CuHfPd₂, thin (100)-oriented layer, approximately 8 Å in thickness, {110}-oriented in the parent tetragonal frame, gold in place of the outermost copper by vdW-DF3-opt2 → D(E) averaged from about 0.2 eV below to about 0.2 eV above EF 0.757 states/eV per atom
BaPZn(010) slab (C2/m, No. 12), slab thickness = 12.5 Å by PBEsol → surface formation energy 0.7 J/m2
SSb₃Y₄ (Cmmm, No. 65), neutral missing antimony atom (site 1 of 2), 32-atom supercell, elemental reference states by HSE06 (remark: doubtful: it includes the strain energy of another functional's geometry) → E_form 3.6 eV
Mo₂Si₆W(001) slab (Fmmm, No. 69), slab thickness = 20.3 Å by HSE06 (remark: doubtful: it includes the strain energy of another functional's geometry) → surface formation energy 2.5 J/m2
Sb₃ScSe₃Te₃ (Cm, No. 8), lead on the antimony site (site 2 of 3), 1 in every 9 substituted by HSE06+D3(BJ) (remark: doubtful) → net spin magnetic moment per cell 0.500 μB, max. atomic spin moment ms 0.077 μB
GaNi₄Pt₄, thin (100)-oriented layer, thickness ≈ 8 Å, indices referred to the ordered cell, Fe substituted for the outermost Ni by HSE06 → D(E) averaged from about 0.2 eV below to about 0.2 eV above EF 0.343 states/eV per atom, degree of spin polarisation around EF 3.81 %, max. atomic spin moment ms 3.488 μB
N₆ScZr₅(010) slab (C2/m, No. 12), slab thickness = 4.8 Å by HISS → D(E) averaged from about 0.2 eV below to about 0.2 eV above EF 0.493 states/eV per atom
Hg₃SeTe₂(010) slab (Imm2, No. 44), slab thickness = 6.8 Å by r2SCAN+D3(BJ)-ATM+SOC (remark: doubtful: it includes the strain energy of another functional's geometry) → surface formation energy 0.3 J/m2
N₇Nb₃Ta₄ (P6̄m2, No. 187) by r2SCAN+rVV10 → calculated occupied-unoccupied gap 0.000 eV
Sr3Ga2Al2 (C2/m), Tl substituting for Al, 1 in 8 by r2SCAN → substitution energy E_sub -0.1 eV
Cd₂MgSe₃ (Cm, No. 8), sulfur on the selenium site (site 2 of 6), 1 in every 12 substituted by r2SCAN+rVV10 (remark: doubtful: it includes the strain energy of another functional's geometry) → substitution energy E_sub -0.3 eV
Fe₂Mg (P6₃/mmc, No. 194), neutral missing iron atom (site 2 of 2), magnesium-rich, 36 atoms/cell by SCAN+rVV10 (remark: doubtful: it includes the strain energy of another functional's geometry) → E_form 1.7 eV
AsGa₈P₆Sb (Amm2, No. 38) by PBEsol (remark: doubtful) → static εr 14
Pt₇Rh₂ (P3̄1m, No. 162) by HSE06 (remark: doubtful: it includes the strain energy of another functional's geometry) → formation enthalpy 0.0 eV per atom
Ir₇Si₆Ti₄ (Im3̄m, No. 229) by r2SCAN → D(E) averaged from about 0.4 eV below to about 0.4 eV above EF 0.675 states/eV per atom
Be₄CdTe₅(100) slab (I4̄m2, No. 119), slab thickness = 4.1 Å by HISS+SOC → VBM depth below vacuum 5.5 eV